YCoC [P42/mmc] by r2SCAN → shear elastic modulus 68 GPa, Young modulus 175 GPa
WMg<sub>3</sub>P<sub>4</sub> [P-1, #2] by r²SCAN+rVV10 → E<sub>form</sub> -0.57 eV atom⁻¹
Th<sub>5</sub>CdSe<sub>4</sub> [C2/m, #12] by r²SCAN+rVV10 → mass per unit volume 9.73 g/cc, ΔE vs. competing phases 83 meV per atom, atomisation energy per atom 5.74 eV atom⁻¹, DOS at the Fermi level 0.73 per eV per atom
Be<sub>2</sub>Co<sub>2</sub>Sm [I4/mmm, #139], (112) face by r2SCAN → workfunction 3.69 eV
Cs2SbH [P4/nmm] by r²SCAN+rVV10 → net magnetization 0.00 Bohr magnetons per atom
neltnerite (Mn<sub>6</sub>CaSiO<sub>12</sub>) by r²SCAN+U → calculated bandgap 0.79 eV
TcTa<sub>2</sub>K<sub>3</sub>O<sub>8</sub>F [P4/mmm, #123] by r2SCAN → highest magnetic moment on any atom 1.14 μB, spontaneous magnetization 0.00 T, Fermi-level spin polarization magnitude 0.00 %, energy gain of the FM state over the most stable alternative spin configuration -280 meV per magnetic atom
Co2Ni4B [P21/c] by r2SCAN → V/N 9.8 Å3/atom
copper magnesium tin sulfide [Pm, #6] by r²SCAN+rVV10 → bulk modulus B 81 GPa
La2BeAlGeSi [P63mc] by r2SCAN → bulk modulus B 81 GPa
Ca<sub>5</sub>GeP<sub>2</sub> [Pbcm, #57] by r2SCAN → E<sub>form</sub> -1.06 eV atom⁻¹
PdLi<sub>2</sub>H<sub>2</sub> [I4/mmm, #139] by r2SCAN → bulk modulus B 48 GPa
Re<sub>3</sub>W [P4<sub>2</sub>/mmc, #131], (211) face by r2SCAN → surface energy per unit area 3.35 J/m^2
SnMoBa<sub>2</sub>As<sub>4</sub> [P1, #1] by r2SCAN → net magnetization 0.00 Bohr magnetons per atom
Li31Mg8Mn7N28 [P1] by r2SCAN → mass per unit volume 2.67 g/cc, ΔE vs. competing phases 23 meV per atom, atomisation energy per atom 3.66 eV atom⁻¹, DOS at the Fermi level 0.07 per eV per atom
TaTi<sub>2</sub>B<sub>6</sub> [P6/mmm, #191] by r2SCAN → mass per unit volume 7.23 g/cc, ΔE vs. competing phases -11 meV per atom, atomisation energy per atom 7.06 eV atom⁻¹, DOS at the Fermi level 0.22 per eV per atom
Fe2AlSn [P4/nmm] by r2SCAN → E<sub>form</sub> -0.06 eV atom⁻¹
Cs5Au6 [P4/mmm] by r2SCAN → net magnetization 0.00 Bohr magnetons per atom
Sn<sub>2</sub>WV [I4mm, #107] by r2SCAN → mass per unit volume 9.92 g/cc, ΔE vs. competing phases 215 meV per atom, atomisation energy per atom 4.65 eV atom⁻¹, DOS at the Fermi level 0.62 per eV per atom
GdBrCl [Pm, #6] by r²SCAN+rVV10 → highest magnetic moment on any atom 7.34 μB, spontaneous magnetization 0.00 T, energy gain of the FM state over the most stable alternative spin configuration -4 meV per magnetic atom
NbTiAgO<sub>5</sub> [Cm, #8] by r2SCAN → mass per unit volume 5.60 g/cc, ΔE vs. competing phases 66 meV per atom, atomisation energy per atom 6.01 eV atom⁻¹
Au<sub>3</sub>CuNbAs<sub>3</sub> [P3, #143] by r²SCAN+rVV10 → V/N 18.4 Å3/atom
CoMn2O5 [Cc] by r²SCAN+U → V/N 9.7 Å3/atom
Ti<sub>6</sub>O [P-31m, #162] by r2SCAN → bulk modulus B 142 GPa